Task: estimate the SevenNet-0 (machine-learned potential) result for Na3SmBr6 (R-3, No. 148).
Answer: formation enthalpy -1.81 eV/atom

Task: estimate the SevenNet-0+D3(BJ) (machine-learned potential) result for MgZn3Hf4N8 (C2, No. 5).
Answer: formation enthalpy -1.12 eV/atom

Task: estimate the SOGGA result for MgCu3O4 (Cmmm, No. 65) (remark: doubtful: the cell's symmetry or starting geometry may have kept it from a lower structure).
Answer: formation enthalpy -1.02 eV/atom

Q: What does r2SCAN give for SnGeBi4Te8 (P2/m, No. 10) (remark: doubtful: it includes the strain energy of another functional's geometry)?
A: The formation enthalpy is -0.22 eV/atom.